First-principles data

HfNb$_2$P in Cmcm, (010) surface plane, 9.8 Å film | PBEsol | vacuum work function: 3.83 eV
La2PtNi4Sb3 in C222, Cd substituting for Sb (5-fold site), 1 in 9 | HSE06 | D(E) averaged from about 0.4 eV below to about 0.4 eV above E$_F$: 0.428 states/eV per atom